Calculated properties

| Compound | Symmetry | Theory | Remark | Result |
|---|---|---|---|---|
| tetragonal V4FeRu | #123 | r²SCAN | metallic, and in good metals electrons carry most of the heat | bulk/shear modulus ratio 1.86; longitudinal wave velocity 6.38 km s⁻¹; transverse elastic wave velocity vt 3.57 km s⁻¹; average speed of sound 3.97 km s⁻¹; T_Debye 503 K; κph,min 1.4 W/(m K) |
| monoclinic Y3Pd2Au | #11 | r²SCAN | - | number of electrons in occupied 4d states per Y atom 2.0; yttrium 4d band centre (filled states only, Fermi level at zero) -2.23 eV; number of electrons in occupied 4d states per Pd atom 9.3; palladium 4d band centre (filled states only, Fermi level at zero) -3.34 eV; number of electrons in occupied 5d states per Au atom 9.5; gold 5d band centre (filled states only, Fermi level at zero) -5.39 eV |